| crystal | symmetry | case | theory | remark | result |
|---|---|---|---|---|---|
| gas-phase reaction RhCp(C2H4)(CO) → RhCp(C2H4) + CO | - | - | a collision-limit estimate on PBE0-D3(BJ) | not checked against measurements | log10 of an upper bound on the high-pressure rate constant in s⁻¹ (200 °C) -6.3; log10 of an upper bound on the high-pressure rate constant in s⁻¹ (300 °C) -2.1; log10 of an upper bound on the high-pressure rate constant in s⁻¹ (400 °C) 0.9 |
| the reaction C2H2* → CHC* + H* on Si-terminated TaSi2(10-12) | - | - | harmonic transition-state theory on optB88-vdW//rev-vdW-DF2 | the same calculation in rev-vdW-DF2 missed its lab check on barriers | log10 of the forward rate constant in s⁻¹ (200 °C) 4.0; log10 of the forward rate constant in s⁻¹ (300 °C) 5.6; log10 of the forward rate constant in s⁻¹ (400 °C) 6.8; log10 of the backward rate constant in s⁻¹ (300 °C, per site at unit coverages) 4.2; log10 of the reaction probability per collision from the gas (300 °C) 0.0 |
| elementary step CHCHCHCHC* → CHCHCHC* + CH* on the Ru/Si-terminated (110) surface of RuSi in the CsCl structure type | - | - | harmonic transition-state theory on RPBE//rev-vdW-DF2 | the surface itself rearranges | log10 of the forward rate constant in s⁻¹ (200 °C) -1.2; log10 of the forward rate constant in s⁻¹ (300 °C) 1.2; log10 of the forward rate constant in s⁻¹ (400 °C) 2.9 |
| rock-salt LuBi | Fm-3m | r2SCAN structure | r2SCAN + SOC | without dispersion, so weakly bound layers or chains may lie too far apart | ballistic conductance per area (across the (001) plane) 0.127 ×10¹⁵ S/m²; ballistic conductance per area (across the (110) plane) 0.131 ×10¹⁵ S/m²; ballistic conductance per area (across the (111) plane) 0.135 ×10¹⁵ S/m² |
| F-terminated amorphous HfO₂ (6.7 F nm⁻²) | - | surface Hf atom (bonded to 5 O and F, and to N of the adsorbate; 3.3 Å below the adsorbate-free surface's top heavy atom) beside intact adsorbed pyridine, coverage 0.84 per nm² | r2SCAN+rVV10 | one small patch, and a learned potential made the glass; the surface is metastable, as it has a lower form | shortest bond length Hf-O 2.00 Å; longest bond length Hf-O 2.62 Å; bond length Hf-F 2.11 Å; bond length Hf-N (to the adsorbate) 2.46 Å |
| 6.25 cat.% Al-doped tetragonal (P42/nmc) HfO₂ with charge-compensating vacancies on 1.56% of the oxygen sites and the dopants filling consecutive cation planes perpendicular to the c axis of the polar phase | - | stress-free, Hf30Al2O63 cell | DFT-HSE06 | not checked against measurements; the tetragonal cell is distorted, and is tetragonal only on average | shortest edge of the pseudocubic cell 5.054 Å; middle edge of the pseudocubic cell 5.077 Å; longest edge of the pseudocubic cell 5.169 Å |
| gas-phase reaction HF + Si(OSiH3)3 → H + SiF(OSiH3)3 | - | second reactant: a molecular model of an E′ centre, which is a threefold Si with an unpaired electron; surface modeled: silica | ωB97X-D3(BJ) | - | activation entropy at 298 K and 1 bar (from separated reactants, doublet path) -162.9 J/(mol K); zero-point contribution to the activation enthalpy (from separated reactants, doublet path) -1.5 kJ/mol |
| pristine platinum (111) substrate | - | C atom (in C5MoO5; bonded to O and Mo, and to Pt of the surface; one of 3 alike) of the adsorbed product of the step Mo(CO)6 → Mo(CO)5* + CO*, coverage 0.94 per nm² | RPBE ΔSCF on r2SCAN+rVV10 geometries | its lab check passed, but had no case like this; the program warned about the relaxation's electronic state; the product may have lower forms | core-level C 1s binding energy (from the Fermi level, calibrated to one measured line) 285.33 eV |
| carbon at the coincidence-lattice interface of copper (111) with the nitrogen-terminated (111) face of TiN | - | substituting for Cu 3.9 Å from the interface plane, one solute atom per 0.66 nm², matched at 4:3 surface cells, rotated by 30°, TiN strained by -2.4% and -2.4% | DFT-r2SCAN | not checked against measurements; an idealized interface, with no sites tried inside the TiN; the solute relaxes over 1 Å off that site | segregation energy from an interstitial site in bulk Cu (negative if bound) 0.14 eV |
| hydrogenated amorphous carbon (a-C:H) with 36% H (modelled as C96H54) | - | one HCl molecule, at one cell's bottleneck, centred 1.69 Å from the nearest atom of the undisturbed glass, closest contact H to H 2.07 Å, at the transition state | r2SCAN+rVV10 | the glass is a bond-switching model; for the intact gas, which may also react with the glass | Bader charge of the molecule -0.04 e; bond length in the molecule 1.297 Å; largest displacement of an atom of the glass 0.44 Å; strain energy of the glass 0.63 eV |
| Al1 Cu1 | C2/m | vacancies created by randomly removing Al atoms, 3.0 per 100 lattice sites, or 6% of the Al sites, atoms at rest, averaged over directions | PBEsol + Kubo-Greenwood | not checked against measurements | residual resistivity 22.6 μΩ cm; residual resistivity per defect concentration 7.5 μΩ cm per % of sites |
| a-SiO₂ with an OH site density of 4.1 sites/nm² | - | reaction OH* + Si(nBu)(OH)3 → C4H11O3Si* + H2O (Si(nBu)(OH)3 = butyltrihydroxysilane), 1.45 nm² cell, gas at 10 Pa | transition-state theory on rev-vdW-DF2//r2SCAN+rVV10 | this method missed its lab check on sticking probabilities; one patch of a glass that a learned potential made; the reference surface relaxed to a lower form; the slab has a lower form; with estimated vibrations | log10 of the reverse rate constant in s⁻¹ (250 °C) 6.1; log10 of the reaction probability per collision (250 °C) -6.5 |
| molecular O₂ interstitial defect in amorphous InGaO (In/Ga = 2/1) | - | mean over sites beside voids | DFT-r2SCAN | a learned potential made the glass; not checked against measurements, and a related check on crystals missed | transition level below conduction band (0/-2) 0.44 eV; transition level below conduction band (0/-1) 0.55 eV; transition level below conduction band (-1/-2) 0.33 eV |
| a-SiCN:H with 39 at.% H (modeled as Si₃₆N₂₂C₂₈H₅₄) | - | one H2 molecule, at one cell's bottleneck, in a ring of 12 Si, 5 C and 7 N atoms, centred 1.75 Å from the nearest atom of the undisturbed glass, closest contact H to H 1.87 Å | transition-state theory on r2SCAN+rVV10 | not checked against measurements; the glass is a bond-switching model; uncertain by an order of magnitude or more; a real film may be far more permeable | log10 of the permeability in mol/(m s Pa) (that cell's, dilute gas, 25 °C) -25.3; log10 of the permeability in mol/(m s Pa) (that cell's, dilute gas, 200 °C) -20.6; log10 of the permeability in mol/(m s Pa) (that cell's, dilute gas, 400 °C) -18.2 |
| amorphous InGaZnO4 (cooled at 270 K/ps) | - | O atom (bonded to 1 Ga and 3 Zn; 2.64 Å from the defect) at an O vacancy holding one H (charge -1; as H on metal; the missing O was bonded to 1 In, 1 Ga and 2 Zn; nearest metals Zn at 1.8 Å, In at 2.0 Å, Ga at 2.2 Å, Zn at 2.3 Å and In at 3.4 Å) | HSE06 on r2SCAN geometries | such values missed their lab check; a learned potential made the glass; it may ionize in a larger cell; metals trap two of the electrons, and in HSE06 such forms are almost never as stable as charge +1; includes a lasting rearrangement of the glass | quadrupole coupling C_Q of ¹⁷O -2.41 MHz |
| MgAg2Zn | Fm-3m | (110) top surface, current in that plane and perpendicular to [1-10], single crystal with fully diffuse surfaces | r2SCAN + a Boltzmann size-effect model | not checked against measurements; its bulk resistivity comes from a calculation that missed its lab check | square-wire resistivity at 295 K (5 nm wide) 20.6 μΩ cm; square-wire resistivity at 295 K (10 nm wide) 12.8 μΩ cm; square-wire resistivity at 295 K (20 nm wide) 8.73 μΩ cm |
| rhombohedral BaTiO₃ | R3m | Cr_Ba | DFT-r2SCAN | - | distance from the Cr atom to its nearest neighbour, O (charge 0) 2.02 Å; displacement of the Cr atom from the lattice site (charge 0) 1.22 Å |
| gaseous SnH3 | - | name: tin trihydride | ωB97X-D3(BJ) | - | zero-point energy 0.491 eV |
| D023 Al₃Zr | - | (001) top surface, current in that plane and perpendicular to [100], single crystal with fully diffuse surfaces, D023 structure | r2SCAN + a Boltzmann size-effect model | not checked against measurements; its bulk resistivity comes from a calculation that missed its lab check | thin-film resistivity at 295 K (5 nm thick) 17.8 μΩ cm; thin-film resistivity at 295 K (10 nm thick) 13.8 μΩ cm; thin-film resistivity at 295 K (20 nm thick) 11.3 μΩ cm |
| gaseous Ti(MeCp)(OiPr)3 | - | - | PBE0-D3(BJ) | - | shortest Ti-C distance (centre to ligand) 2.370 Å; longest Ti-C distance (centre to ligand) 2.415 Å; shortest Ti-O distance (centre to ligand) 1.802 Å; longest Ti-O distance (centre to ligand) 1.832 Å; intrinsic atomic orbital charge on the central Ti 1.42 e; Bader charge on the central Ti 2.18 e |
| W(110)–monoclinic HfO₂(010)–W(110) junction with O added at an areal density of 5.6 nm⁻² | - | Al on Hf's site (3.0 Å into the monoclinic HfO2(010) from the electrode's outer plane; nearest its centre are Al at 0.0 Å, O at 1.9 Å and O at 1.9 Å) in a stack | PBEsol on r2SCAN geometries | atoms' shifts narrowly missed their lab check; one small model of the interface | initial-state O 1s binding-energy shift caused by the defect (one atom 1.9 Å from the defect's centre, the 3rd highest in value of 3 sorts there) -0.31 eV; initial-state O 1s binding-energy shift caused by the defect (one atom 1.9 Å from the defect's centre, the 2nd highest in value of 3 sorts there) -0.24 eV; initial-state O 1s binding-energy shift caused by the defect (one atom 1.9 Å from the defect's centre, the highest in value of 3 sorts there) -0.15 eV; initial-state O 1s binding-energy shift caused by the defect (one atom 2.0 Å from the defect's centre, the lower in value of 2 sorts there) -0.35 eV; initial-state O 1s binding-energy shift caused by the defect (mean over 2 atoms 2.0 Å from the defect's centre, the higher in value of 2 sorts there) -0.15 eV; initial-state Hf 4f binding-energy shift caused by the defect (mean over 2 atoms 3.2 Å from the defect's centre) 0.05 eV |
| subsurface boron occupying an interstitial position in Ru(0001) | - | 1.7 B atoms/nm², most stable site 2.15 to 4.3 Å deep | rev-vdW-DF2 | - | vibrational frequency of B in the fixed host (lowest of three modes) 646 cm⁻¹; vibrational frequency of B in the fixed host (middle of three modes) 699 cm⁻¹; vibrational frequency of B in the fixed host (highest of three modes) 700 cm⁻¹ |
| InAs (F-43m) with C on 3.12% of the As sites (5.6×10²⁰ cm⁻³) | - | periodic array of neutral dopants, at the undoped r2SCAN+rVV10 lattice, no spin-orbit coupling | TASK on r2SCAN geometries | not checked against measurements | Fermi level below the valence band edge (undoped host with as many holes in rigid bands) 0.188 eV; density of states at the Fermi level (undoped host with as many holes in rigid bands) 4.5e+21 per eV per cm³ |
| Cu-for-Ti substitution in amorphous Ti₃₈B₂₅N₃₇ | - | mean over sites | PBEsol on r2SCAN geometries | not checked against measurements; a learned potential made the glass; sites were chosen for an easy hop of the host's atom | binding energy to a neighbouring Ti vacancy (positive if they attract) -0.09 eV; barrier to hop into a neighbouring Ti vacancy 0.38 eV; activation energy of the vacancy hop relative to Ti's own (barrier difference less binding) -0.60 eV |
| Mo in place of one Pd atom 4.5 Å below the Pd(111) surface | - | - | RPBE on rescaled rev-vdW-DF2 geometries | the same calculation in rev-vdW-DF2 missed its lab check on pure metals | substitution energy (Mo taken from solid Mo, Pd returned to solid Pd) -1.12 eV |
| Si–Si scission by HF(aq) in SiH₃-SiH₃ (Si cluster model) | - | 3 further explicit waters, etchant at 1 mol/L, associative path | LC-ωPBE-D3(BJ)/SMD//B3LYP-D4 | this method missed its lab check; the change with temperature is unreliable | log10 of the Eyring rate per bond in s⁻¹ (80 °C, 1 mol/L of etchant) -6.2 |
| YNiB4 | I4/mmm | r2SCAN structure | r2SCAN + Boltzmann transport with a constant relaxation time | this method missed its lab check on Hall coefficients for a constant mean free path; a component's sign depends on the scattering that is assumed | ordinary weak-field Hall coefficient at 295 K (negative if electron-like) (field along a) 2.28 ×10⁻¹⁰ m³/C; ordinary weak-field Hall coefficient at 295 K (negative if electron-like) (field along c) -12.1 ×10⁻¹⁰ m³/C; ordinary weak-field Hall coefficient at 295 K (negative if electron-like) (averaged over directions) -2.52 ×10⁻¹⁰ m³/C |
| RP-type layered perovskite Sr₃Zr₂O₇ | - | (001) film at +2% biaxial strain, space group Cmc21 | r2SCAN+rVV10 | not checked against measurements | share of O in the valence band edge 0.95; share of Zr in the conduction band edge 0.84; share of Sr in the conduction band edge 0.10; share of O in the conduction band edge 0.05 |
| clean Ge(001)-2x1 | - | reaction GeCl2(g) → GeCl2* (addition to dangling bonds; the Ge atom bridges the two sites) at the two atoms of one dimer (bare Ge and bare Ge), 2.56 nm² cell | RPBE//r2SCAN+rVV10 | not checked against measurements | reaction energy (from the separated reactants to the product) -0.41 eV |
| gaseous IrO2H2 | - | name: dihydridodioxoiridium | r2SCAN-D4//ωB97X-D3(BJ) | not checked against measurements | vertical ionization energy 9.49 eV; adiabatic ionization energy 9.24 eV; vertical electron affinity 1.26 eV |
| As1 Ga1 | F4̄3m | Cu interstitial at the As-core Lomer dislocation, Burgers vector 1/2⟨110⟩, line along ⟨110⟩, glide plane (001), core structure: 5/7 ring, one defect per 16.0 Å of line | HSE06 on r2SCAN geometries | not checked against measurements; the crystal between the cell's cores is strongly sheared | most stable charge state (at the core, Fermi level 47% of the way up the gap) -1 e; most stable charge state (in the bulk, Fermi level 47% of the way up the gap) 1 e |
| V_O with added H near the a-HfO₂/a-InGaZn₄O₇ interface | - | 0.2 Å into the amorphous HfO2 from interface 1 | HISS | one site in one model; shallow levels aren't counted; the passivant doesn't stay bonded at the defect; includes a wider rearrangement of the stack | stable charge across the gap of amorphous InGaZn4O7 3 e |